## non-crystalline InGaZnO4, In atom (bonded to 5 O; 3.83 Å from the defect) at interstitial H (charge +1; as a hydroxyl; nearest metals Ga at 2.5 Å, Ga at 2.6 Å, In at 2.6 Å, Ga at 2.9 Å and Zn at 3.1 Å)
LAK on r²SCAN geometries results
remark: such values missed their lab check, which had only other elements; a learned potential made the glass
C_Q(¹¹⁵In): 207 MHz